{"compound": "AlN", "system": "vacancy–Ge defect pair (VAl–GeAl), charge 0, spin 1, about C1 symmetry, nucleus: Al with 4 N at 1.87 to 1.89 Å, 1.87 Å from the atom with the most spin, the higher in isotropic coupling's size of 2 such", "method": "r2SCAN on HSE06 geometries", "remark": "the isotropic part lacks core polarization", "a_iso(²⁷Al) [MHz]": -14.5, "²⁷Al anisotropic hyperfine constant b (A∥ = a + 2b) [MHz]": 0.41}